{"compound": "isolated neutral Al–Sn diatomic system", "system": "state: lowest found, energy reference: free atoms", "method": "scalar-relativistic LDA", "remark": "not checked against measurements", "interaction energy at a separation of 0.6 Å [eV]": 707.4, "interaction energy at a separation of 0.7 Å [eV]": 438.5, "interaction energy at a separation of 0.8 Å [eV]": 272.9, "interaction energy at a separation of 0.9 Å [eV]": 168.2, "interaction energy at a separation of 1 Å [eV]": 105.6, "interaction energy at a separation of 1.1 Å [eV]": 67.83}
{"compound": "isolated neutral Kr–Pt diatomic system", "system": "state: lowest found, energy reference: free atoms", "method": "scalar-relativistic Hartree-Fock", "remark": "not checked against measurements", "interaction energy at a separation of 0.8 Å [eV]": 612.2, "interaction energy at a separation of 0.9 Å [eV]": 377.2, "interaction energy at a separation of 1 Å [eV]": 234.2}
{"compound": "an isolated pair of neutral F and Zr atoms", "system": "lowest electronic state found, relative to the separate atoms", "method": "scalar-relativistic MP2", "remark": "not checked against measurements", "interaction energy at a separation of 0.7 Å [eV]": 239.3, "interaction energy at a separation of 0.8 Å [eV]": 135.4, "interaction energy at a separation of 0.9 Å [eV]": 78.07, "interaction energy at a separation of 1 Å [eV]": 45.50, "interaction energy at a separation of 1.1 Å [eV]": 25.87, "interaction energy at a separation of 1.2 Å [eV]": 13.24}
{"compound": "isolated neutral Pd–Ba diatomic system", "system": "state: lowest found, energy reference: free atoms", "method": "scalar-relativistic PBE0", "remark": "not checked against measurements", "interaction energy at a separation of 1.4 Å [eV]": 40.58, "interaction energy at a separation of 1.5 Å [eV]": 24.74, "interaction energy at a separation of 1.6 Å [eV]": 14.51, "interaction energy at a separation of 1.8 Å [eV]": 3.687, "interaction energy at a separation of 2 Å [eV]": -0.634, "interaction energy at a separation of 2.2 Å [eV]": -2.198}
{"compound": "an isolated pair of neutral Ga and Bi atoms", "system": "lowest electronic state found, relative to the separate atoms", "method": "scalar-relativistic ωB97M-V", "remark": "not checked against measurements", "interaction energy at a separation of 0.35 Å [eV]": 8919.2, "interaction energy at a separation of 0.4 Å [eV]": 6156.5, "interaction energy at a separation of 0.45 Å [eV]": 4361.3, "interaction energy at a separation of 0.5 Å [eV]": 3117.8, "interaction energy at a separation of 0.6 Å [eV]": 1654.8, "interaction energy at a separation of 0.7 Å [eV]": 946.4}
{"compound": "isolated neutral H–Ru diatomic system", "system": "state: lowest found, energy reference: free atoms", "method": "scalar-relativistic LDA", "remark": "not checked against measurements", "interaction energy at a separation of 0.6 Å [eV]": 57.83, "interaction energy at a separation of 0.7 Å [eV]": 31.61, "interaction energy at a separation of 0.8 Å [eV]": 17.00, "interaction energy at a separation of 0.9 Å [eV]": 8.499, "interaction energy at a separation of 1 Å [eV]": 3.392, "interaction energy at a separation of 1.1 Å [eV]": 0.291}
{"compound": "isolated neutral Cl–Sn diatomic system", "system": "state: lowest found, energy reference: free atoms", "method": "scalar-relativistic Hartree-Fock", "remark": "not checked against measurements", "interaction energy at a separation of 0.6 Å [eV]": 920.3, "interaction energy at a separation of 0.7 Å [eV]": 548.5, "interaction energy at a separation of 0.8 Å [eV]": 332.9, "interaction energy at a separation of 0.9 Å [eV]": 211.2, "interaction energy at a separation of 1 Å [eV]": 139.5, "interaction energy at a separation of 1.1 Å [eV]": 94.44}
{"compound": "isolated neutral Co–Tc diatomic system", "system": "state: lowest found, energy reference: free atoms", "method": "scalar-relativistic CCSD(T)", "remark": "not checked against measurements; less sure, as one determinant describes the pair poorly", "interaction energy at a separation of 0.9 Å [eV]": 174.0, "interaction energy at a separation of 1.2 Å [eV]": 35.42, "interaction energy at a separation of 1.5 Å [eV]": 5.922, "interaction energy at a separation of 1.8 Å [eV]": -0.175, "interaction energy at a separation of 2 Å [eV]": -1.152}
{"compound": "isolated neutral K–La diatomic system", "system": "state: lowest found, energy reference: free atoms", "method": "scalar-relativistic Hartree-Fock", "remark": "not checked against measurements", "interaction energy at a separation of 1.2 Å [eV]": 93.01, "interaction energy at a separation of 1.3 Å [eV]": 66.94, "interaction energy at a separation of 1.4 Å [eV]": 48.95, "interaction energy at a separation of 1.5 Å [eV]": 36.37, "interaction energy at a separation of 1.6 Å [eV]": 27.27, "interaction energy at a separation of 1.8 Å [eV]": 15.38}
{"compound": "isolated neutral As–Tc diatomic system", "system": "state: lowest found, energy reference: free atoms", "method": "scalar-relativistic Hartree-Fock", "remark": "not checked against measurements", "interaction energy at a separation of 2.2 Å [eV]": 0.368}
{"compound": "isolated neutral S–Zn diatomic system", "system": "state: lowest found, energy reference: free atoms", "method": "scalar-relativistic ωB97M-V", "remark": "not checked against measurements", "interaction energy at a separation of 1.8 Å [eV]": -0.667, "interaction energy at a separation of 2 Å [eV]": -1.378}
{"compound": "isolated neutral Ni–Rb diatomic system", "system": "state: lowest found, energy reference: free atoms", "method": "scalar-relativistic CCSD(T)", "remark": "not checked against measurements", "interaction energy at a separation of 0.8 Å [eV]": 300.9, "interaction energy at a separation of 0.9 Å [eV]": 174.6, "interaction energy at a separation of 1 Å [eV]": 105.1, "interaction energy at a separation of 1.1 Å [eV]": 64.84, "interaction energy at a separation of 1.2 Å [eV]": 40.38, "interaction energy at a separation of 1.3 Å [eV]": 25.04}
{"compound": "an isolated pair of neutral Mn and Ba atoms", "system": "lowest electronic state found, relative to the separate atoms", "method": "scalar-relativistic MP2", "remark": "not checked against measurements", "interaction energy at a separation of 0.9 Å [eV]": 247.9, "interaction energy at a separation of 1 Å [eV]": 152.0, "interaction energy at a separation of 1.1 Å [eV]": 95.88, "interaction energy at a separation of 1.2 Å [eV]": 61.44, "interaction energy at a separation of 1.3 Å [eV]": 38.30, "interaction energy at a separation of 1.8 Å [eV]": 4.484}
{"compound": "isolated neutral Ca–Rb diatomic system", "system": "state: lowest found, energy reference: free atoms", "method": "scalar-relativistic r2SCAN", "remark": "not checked against measurements", "interaction energy at a separation of 3.25 Å [eV]": 0.373, "interaction energy at a separation of 3.5 Å [eV]": 0.090, "interaction energy at a separation of 3.75 Å [eV]": -0.108}
{"compound": "isolated neutral F–Kr diatomic system", "system": "state: lowest found, energy reference: free atoms", "method": "scalar-relativistic Hartree-Fock", "remark": "not checked against measurements", "interaction energy at a separation of 0.15 Å [eV]": 10741.0, "interaction energy at a separation of 0.2 Å [eV]": 6253.0, "interaction energy at a separation of 0.25 Å [eV]": 4007.3, "interaction energy at a separation of 0.3 Å [eV]": 2641.3, "interaction energy at a separation of 0.35 Å [eV]": 1798.5, "interaction energy at a separation of 0.4 Å [eV]": 1264.1}
{"compound": "isolated neutral O–F diatomic system", "system": "state: lowest found, energy reference: free atoms", "method": "scalar-relativistic PBE0", "remark": "not checked against measurements", "interaction energy at a separation of 0.3 Å [eV]": 769.8, "interaction energy at a separation of 0.35 Å [eV]": 534.0, "interaction energy at a separation of 0.4 Å [eV]": 373.7, "interaction energy at a separation of 0.45 Å [eV]": 263.8, "interaction energy at a separation of 0.5 Å [eV]": 186.7, "interaction energy at a separation of 0.6 Å [eV]": 94.27}
{"compound": "isolated neutral C–Si diatomic system", "system": "state: lowest found, energy reference: free atoms", "method": "scalar-relativistic LDA", "remark": "not checked against measurements", "interaction energy at a separation of 0.3 Å [eV]": 913.0, "interaction energy at a separation of 0.35 Å [eV]": 635.3, "interaction energy at a separation of 0.4 Å [eV]": 450.1, "interaction energy at a separation of 0.45 Å [eV]": 324.8, "interaction energy at a separation of 0.5 Å [eV]": 238.8, "interaction energy at a separation of 0.6 Å [eV]": 136.6}
{"compound": "isolated neutral Br–Kr diatomic system", "system": "state: lowest found, energy reference: free atoms", "method": "scalar-relativistic r2SCAN", "remark": "not checked against measurements", "interaction energy at a separation of 1.3 Å [eV]": 53.68, "interaction energy at a separation of 1.4 Å [eV]": 37.11, "interaction energy at a separation of 1.5 Å [eV]": 26.14, "interaction energy at a separation of 1.6 Å [eV]": 18.70, "interaction energy at a separation of 1.8 Å [eV]": 9.349, "interaction energy at a separation of 2 Å [eV]": 4.547}
{"compound": "isolated neutral Ag–Lu diatomic system", "system": "state: lowest found, energy reference: free atoms", "method": "scalar-relativistic r2SCAN", "remark": "not checked against measurements", "interaction energy at a separation of 0.9 Å [eV]": 379.8, "interaction energy at a separation of 1 Å [eV]": 230.7, "interaction energy at a separation of 1.1 Å [eV]": 143.8, "interaction energy at a separation of 1.2 Å [eV]": 91.22, "interaction energy at a separation of 1.3 Å [eV]": 58.41, "interaction energy at a separation of 1.4 Å [eV]": 37.49}
{"compound": "isolated neutral Sn–Re diatomic system", "system": "state: lowest found, energy reference: free atoms", "method": "scalar-relativistic PBE0", "remark": "not checked against measurements; lacks spin-orbit coupling, which matters here", "interaction energy at a separation of 1.8 Å [eV]": 8.093, "interaction energy at a separation of 2 Å [eV]": 1.431, "interaction energy at a separation of 2.2 Å [eV]": -1.315, "interaction energy at a separation of 2.4 Å [eV]": -2.205}
{"compound": "an isolated pair of neutral Na and Ti atoms", "system": "lowest electronic state found, relative to the separate atoms", "method": "scalar-relativistic MP2", "remark": "not checked against measurements", "interaction energy at a separation of 1.5 Å [eV]": 8.137, "interaction energy at a separation of 1.6 Å [eV]": 5.735}
{"compound": "isolated neutral Ti–Pd diatomic system", "system": "state: lowest found, energy reference: free atoms", "method": "scalar-relativistic CCSD(T)", "remark": "not checked against measurements", "interaction energy at a separation of 0.7 Å [eV]": 543.8, "interaction energy at a separation of 0.8 Å [eV]": 310.8, "interaction energy at a separation of 0.9 Å [eV]": 184.5, "interaction energy at a separation of 1 Å [eV]": 112.6, "interaction energy at a separation of 1.1 Å [eV]": 69.50, "interaction energy at a separation of 1.2 Å [eV]": 42.20}
{"compound": "isolated neutral Zn–Ir diatomic system", "system": "state: lowest found, energy reference: free atoms", "method": "scalar-relativistic MP2", "remark": "not checked against measurements", "interaction energy at a separation of 0.9 Å [eV]": 274.3}
{"compound": "isolated neutral Ne–Rb diatomic system", "system": "state: lowest found, energy reference: free atoms", "method": "scalar-relativistic LDA", "remark": "not checked against measurements", "interaction energy at a separation of 1.8 Å [eV]": 3.238, "interaction energy at a separation of 2 Å [eV]": 1.374, "interaction energy at a separation of 2.2 Å [eV]": 0.550, "interaction energy at a separation of 2.4 Å [eV]": 0.203, "interaction energy at a separation of 2.6 Å [eV]": 0.063, "interaction energy at a separation of 2.8 Å [eV]": 0.010}